Relaxed structures from a DFT study of atomic I adsorbed on Ru(0001) precovered with 4.9 I per nm²

They can include metastable forms and reference structures, such as a clean host or a free molecule. Learned potentials proposed many of the starting structures, and made any amorphous part.

A slab (I6Ru64), relaxed in rev-vdW-DF2 with the first 32 atoms held:
70
Lattice="10.8425 0 0 -5.4212 9.3898 0 0 0 22.5" pbc="T T F"
Ru 0 1.565 6
Ru 2.711 1.565 6
Ru 5.421 1.565 6
Ru 8.132 1.565 6
Ru -1.355 3.912 6
Ru 1.355 3.912 6
Ru 4.066 3.912 6
Ru 6.777 3.912 6
Ru -2.711 6.26 6
Ru 0 6.26 6
Ru 2.711 6.26 6
Ru 5.421 6.26 6
Ru -4.066 8.607 6
Ru -1.355 8.607 6
Ru 1.355 8.607 6
Ru 4.066 8.607 6
Ru 1.355 0.783 8.138
Ru 4.066 0.783 8.138
Ru 6.777 0.783 8.138
Ru 9.487 0.783 8.138
Ru 0 3.13 8.138
Ru 2.711 3.13 8.138
Ru 5.421 3.13 8.138
Ru 8.132 3.13 8.138
Ru -1.355 5.477 8.138
Ru 1.355 5.477 8.138
Ru 4.066 5.477 8.138
Ru 6.777 5.477 8.138
Ru -2.711 7.825 8.138
Ru 0 7.825 8.138
Ru 2.711 7.825 8.138
Ru 5.421 7.825 8.138
Ru 0.003 1.563 10.26
Ru 2.714 1.561 10.271
Ru 5.418 1.56 10.27
Ru 8.136 1.568 10.272
Ru -1.349 3.912 10.271
Ru 1.365 3.907 10.274
Ru 4.063 3.914 10.266
Ru 6.781 3.901 10.268
Ru -2.7 6.252 10.269
Ru 0 6.271 10.266
Ru 2.716 6.266 10.271
Ru 5.433 6.264 10.271
Ru -4.069 8.6 10.274
Ru -1.336 8.602 10.267
Ru 1.349 8.593 10.267
Ru 4.071 8.606 10.27
Ru 1.356 0.787 12.314
Ru 4.053 0.761 12.339
Ru 6.74 0.777 12.324
Ru 9.495 0.783 12.313
Ru -0.001 3.124 12.315
Ru 5.417 3.125 12.308
Ru -1.33 5.477 12.34
Ru 1.376 5.511 12.326
Ru 4.07 5.482 12.31
Ru 6.785 5.47 12.308
Ru -2.686 7.789 12.321
Ru 0.003 7.823 12.32
Ru 2.701 7.845 12.338
Ru 2.72 3.12 12.356
Ru 8.139 3.137 12.357
Ru 5.412 7.824 12.367
I 2.626 1.155 14.65
I 6.416 2.249 14.628
I 2.814 5.064 14.631
I -3.789 6.77 14.626
I 3.775 8.88 14.64
I -0.948 4.04 14.651

A slab (I6Ru64), relaxed in rev-vdW-DF2 with the first 32 atoms held:
70
Lattice="10.8425 0 0 -5.4212 9.3898 0 0 0 22.5" pbc="T T F"
Ru 0 1.565 6
Ru 2.711 1.565 6
Ru 5.421 1.565 6
Ru 8.132 1.565 6
Ru -1.355 3.912 6
Ru 1.355 3.912 6
Ru 4.066 3.912 6
Ru 6.777 3.912 6
Ru -2.711 6.26 6
Ru 0 6.26 6
Ru 2.711 6.26 6
Ru 5.421 6.26 6
Ru -4.066 8.607 6
Ru -1.355 8.607 6
Ru 1.355 8.607 6
Ru 4.066 8.607 6
Ru 1.355 0.783 8.138
Ru 4.066 0.783 8.138
Ru 6.777 0.783 8.138
Ru 9.487 0.783 8.138
Ru 0 3.13 8.138
Ru 2.711 3.13 8.138
Ru 5.421 3.13 8.138
Ru 8.132 3.13 8.138
Ru -1.355 5.477 8.138
Ru 1.355 5.477 8.138
Ru 4.066 5.477 8.138
Ru 6.777 5.477 8.138
Ru -2.711 7.825 8.138
Ru 0 7.825 8.138
Ru 2.711 7.825 8.138
Ru 5.421 7.825 8.138
Ru 0.002 1.56 10.275
Ru 2.718 1.563 10.261
Ru 5.421 1.56 10.259
Ru 8.136 1.564 10.266
Ru -1.358 3.917 10.278
Ru 1.358 3.913 10.268
Ru 4.074 3.914 10.267
Ru 6.793 3.906 10.273
Ru -2.701 6.263 10.281
Ru 0.003 6.255 10.277
Ru 2.712 6.257 10.262
Ru 5.424 6.264 10.28
Ru -4.069 8.593 10.269
Ru -1.352 8.605 10.265
Ru 1.36 8.602 10.268
Ru 4.086 8.601 10.262
Ru 1.341 0.775 12.323
Ru 4.071 0.79 12.316
Ru 6.781 0.785 12.312
Ru 9.485 0.758 12.332
Ru 0.008 3.129 12.318
Ru 2.71 3.118 12.317
Ru 5.419 3.125 12.313
Ru 1.375 5.487 12.327
Ru 4.071 5.477 12.331
Ru 6.77 5.49 12.332
Ru -2.722 7.837 12.343
Ru -0.016 7.833 12.34
Ru 2.734 7.802 12.316
Ru 5.431 7.836 12.32
Ru 8.147 3.1 12.352
Ru -1.358 5.467 12.355
I 8.094 1.357 14.596
I 1.384 2.345 14.568
I 5.395 4.617 14.571
I -1.43 8.756 14.579
I 1.998 6.706 14.673
I -1.558 5.051 14.985

A slab (I6Ru64), relaxed in rev-vdW-DF2 with the first 32 atoms held:
70
Lattice="10.8425 0 0 -5.4212 9.3898 0 0 0 22.5" pbc="T T F"
Ru 0 1.565 6
Ru 2.711 1.565 6
Ru 5.421 1.565 6
Ru 8.132 1.565 6
Ru -1.355 3.912 6
Ru 1.355 3.912 6
Ru 4.066 3.912 6
Ru 6.777 3.912 6
Ru -2.711 6.26 6
Ru 0 6.26 6
Ru 2.711 6.26 6
Ru 5.421 6.26 6
Ru -4.066 8.607 6
Ru -1.355 8.607 6
Ru 1.355 8.607 6
Ru 4.066 8.607 6
Ru 1.355 0.783 8.138
Ru 4.066 0.783 8.138
Ru 6.777 0.783 8.138
Ru 9.487 0.783 8.138
Ru 0 3.13 8.138
Ru 2.711 3.13 8.138
Ru 5.421 3.13 8.138
Ru 8.132 3.13 8.138
Ru -1.355 5.477 8.138
Ru 1.355 5.477 8.138
Ru 4.066 5.477 8.138
Ru 6.777 5.477 8.138
Ru -2.711 7.825 8.138
Ru 0 7.825 8.138
Ru 2.711 7.825 8.138
Ru 5.421 7.825 8.138
Ru 0.023 1.567 10.267
Ru 2.711 1.563 10.284
Ru 5.417 1.551 10.271
Ru 8.138 1.569 10.274
Ru -1.347 3.91 10.275
Ru 1.36 3.906 10.279
Ru 4.066 3.904 10.26
Ru 6.78 3.908 10.262
Ru -2.701 6.256 10.277
Ru 0.002 6.257 10.279
Ru 2.713 6.26 10.27
Ru 5.43 6.256 10.254
Ru -4.059 8.608 10.261
Ru -1.349 8.602 10.277
Ru 1.358 8.596 10.281
Ru 4.067 8.603 10.255
Ru 1.359 0.76 12.346
Ru 4.065 0.766 12.336
Ru 6.797 0.776 12.321
Ru 9.504 0.783 12.291
Ru -0.006 3.132 12.336
Ru 2.719 3.144 12.339
Ru 5.416 3.12 12.302
Ru 8.114 3.148 12.341
Ru 6.77 5.443 12.323
Ru -1.342 5.459 12.342
Ru 1.381 5.492 12.326
Ru 4.071 5.483 12.294
Ru -2.728 7.821 12.331
Ru -0.021 7.83 12.348
Ru 2.731 7.845 12.333
Ru 5.421 7.818 12.296
I 8.395 0.032 14.593
I 6.528 3.863 14.603
I 2.863 4.811 14.574
I -4.206 8.46 14.581
I -0.709 4.231 14.716
I -0.623 9.067 14.717

A slab (I6Ru64), relaxed in rev-vdW-DF2 with the first 32 atoms held:
70
Lattice="10.8425 0 0 -5.4212 9.3898 0 0 0 22.5" pbc="T T F"
Ru 0 1.565 6
Ru 2.711 1.565 6
Ru 5.421 1.565 6
Ru 8.132 1.565 6
Ru -1.355 3.912 6
Ru 1.355 3.912 6
Ru 4.066 3.912 6
Ru 6.777 3.912 6
Ru -2.711 6.26 6
Ru 0 6.26 6
Ru 2.711 6.26 6
Ru 5.421 6.26 6
Ru -4.066 8.607 6
Ru -1.355 8.607 6
Ru 1.355 8.607 6
Ru 4.066 8.607 6
Ru 1.355 0.783 8.138
Ru 4.066 0.783 8.138
Ru 6.777 0.783 8.138
Ru 9.487 0.783 8.138
Ru 0 3.13 8.138
Ru 2.711 3.13 8.138
Ru 5.421 3.13 8.138
Ru 8.132 3.13 8.138
Ru -1.355 5.477 8.138
Ru 1.355 5.477 8.138
Ru 4.066 5.477 8.138
Ru 6.777 5.477 8.138
Ru -2.711 7.825 8.138
Ru 0 7.825 8.138
Ru 2.711 7.825 8.138
Ru 5.421 7.825 8.138
Ru 0.004 1.556 10.272
Ru 2.711 1.569 10.282
Ru 5.423 1.566 10.273
Ru 8.152 1.56 10.266
Ru -1.356 3.904 10.27
Ru 1.365 3.908 10.273
Ru 4.063 3.906 10.273
Ru 6.781 3.906 10.264
Ru -2.708 6.263 10.257
Ru 0.006 6.253 10.264
Ru 2.716 6.258 10.266
Ru 5.424 6.256 10.27
Ru -4.059 8.609 10.271
Ru -1.349 8.603 10.278
Ru 1.363 8.607 10.262
Ru 4.068 8.612 10.268
Ru 1.35 0.77 12.343
Ru 4.078 0.777 12.335
Ru 6.801 0.764 12.321
Ru 9.484 0.794 12.316
Ru -0.019 3.122 12.331
Ru 5.434 3.149 12.329
Ru 8.132 3.111 12.339
Ru -1.353 5.482 12.302
Ru 1.35 5.475 12.331
Ru 4.054 5.486 12.324
Ru 6.788 5.461 12.315
Ru -2.708 7.818 12.325
Ru 0.014 7.824 12.313
Ru 2.73 7.83 12.327
Ru 5.436 7.837 12.327
Ru 2.721 3.122 12.356
I 6.809 3.942 14.584
I -0.145 4.714 14.561
I -3.98 8.543 14.591
I 0.155 9.255 14.581
I 3.387 6.677 14.679
I 3.001 2.75 14.984

A slab (I6Ru64), relaxed in rev-vdW-DF2 with the first 32 atoms held:
70
Lattice="10.8425 0 0 -5.4212 9.3898 0 0 0 22.5" pbc="T T F"
Ru 0 1.565 6
Ru 2.711 1.565 6
Ru 5.421 1.565 6
Ru 8.132 1.565 6
Ru -1.355 3.912 6
Ru 1.355 3.912 6
Ru 4.066 3.912 6
Ru 6.777 3.912 6
Ru -2.711 6.26 6
Ru 0 6.26 6
Ru 2.711 6.26 6
Ru 5.421 6.26 6
Ru -4.066 8.607 6
Ru -1.355 8.607 6
Ru 1.355 8.607 6
Ru 4.066 8.607 6
Ru 1.355 0.783 8.138
Ru 4.066 0.783 8.138
Ru 6.777 0.783 8.138
Ru 9.487 0.783 8.138
Ru 0 3.13 8.138
Ru 2.711 3.13 8.138
Ru 5.421 3.13 8.138
Ru 8.132 3.13 8.138
Ru -1.355 5.477 8.138
Ru 1.355 5.477 8.138
Ru 4.066 5.477 8.138
Ru 6.777 5.477 8.138
Ru -2.711 7.825 8.138
Ru 0 7.825 8.138
Ru 2.711 7.825 8.138
Ru 5.421 7.825 8.138
Ru 0.019 1.562 10.27
Ru 2.711 1.556 10.28
Ru 5.422 1.566 10.263
Ru 8.134 1.563 10.262
Ru -1.35 3.906 10.265
Ru 1.352 3.911 10.28
Ru 4.067 3.922 10.275
Ru 6.783 3.909 10.259
Ru 2.711 6.248 10.28
Ru -2.706 6.259 10.267
Ru 0.01 6.257 10.275
Ru 5.424 6.257 10.268
Ru -4.064 8.618 10.261
Ru -1.349 8.602 10.265
Ru 1.357 8.602 10.268
Ru 4.074 8.604 10.273
Ru 1.344 0.782 12.321
Ru 4.069 0.787 12.326
Ru 6.787 0.783 12.319
Ru 9.502 0.767 12.322
Ru -0.005 3.11 12.345
Ru 2.704 3.11 12.333
Ru 5.429 3.126 12.313
Ru 8.126 3.129 12.313
Ru -1.352 5.454 12.33
Ru 6.775 5.476 12.313
Ru -0.017 7.831 12.332
Ru 2.71 7.829 12.316
Ru 5.447 7.835 12.332
Ru -2.699 7.851 12.318
Ru 1.367 5.475 12.351
Ru 4.085 5.505 12.356
I 8.122 0.023 14.567
I 4.155 2.356 14.571
I -1.449 3.774 14.578
I 5.623 6.33 14.596
I -1.386 7.77 14.683
I 1.835 5.498 14.979
